DFT results

Formula	System	Functional	Remark	Initial-state ΔBE(In 1s) vs. the In mean in the defect-free film [eV]	Initial-state chemical shift of the In 1s XPS binding energy from the same atom's defect-free value [eV]
non-crystalline InGaZnO4 formed by cooling at 270 kelvin per picosecond	In atom (with a share of the trapped electrons; neighbours O at 2.04, 2.14, 2.32 and 2.46 Å; nearest metal In at 2.84 Å; 3.39 Å from the defect) at interstitial H (charge -1; as a hydroxyl; nearest metals Ga at 2.3 Å, Ga at 2.3 Å, Zn at 2.4 Å, Zn at 2.5 Å and In at 3.2 Å)	r²SCAN	not checked against measurements; a learned potential made the glass; metals trap two of the electrons, and in HSE06 such forms are almost never as stable as charge +1; includes a lasting rearrangement of the glass; without the cell's charged background, about 0.2 eV higher per unit of positive charge; with the core hole its sign may differ	0.18	0.08